DFT results

According to LDA, V4AgAuS8 (space group Cm) (at 3 GPa) has a calculated energy band gap of 0.00 eV.